First-principles data

1. HfSnS4 [P-3m1], +2.4% biaxial strain in the (0001) plane: DFT-LDA calculated bandgap 0.61 eV
2. VNbS4, sheet, +2% uniaxial strain along a shortest lattice vector: WC calculated bandgap 0.00 eV
3. TiSnS2Se2 [No. 10], on the lattice of TiPtS2Se2: PBE+D3(BJ) near-Fermi-level density of states (DOS, window half-width ≈ 0.2 eV) 0.206 states/eV per atom
4. MgZnCl4, nanosheet: HSE06@PBE calculated lowest direct bandgap 6.070 eV
5. VSe2, nanosheet, on the lattice of NbSe2: r²SCAN (remark: doubtful) near-Fermi-level density of states (DOS, window half-width ≈ 0.2 eV) 0.479 states/eV per atom, spin polarisation of the electronic states near the Fermi level 82.65 %
6. VMoGeSi3 [No. 38], at 3 GPa: optB88-vdW calculated bandgap 0.00 eV
7. Sr2NbTiO6 [No. 123], +1.6% uniaxial strain along [001]: AM05 near-Fermi-level density of states (DOS, window half-width ≈ 0.2 eV) 0.199 states/eV per atom
8. CuInS2 [P3m1], on the lattice of CuInSe2: GGA-PBE calculated bandgap 0.00 eV; vs measured: unstrained CuInS2 (chalcopyrite, I-42d): band gap = 1.53 eV (300 K)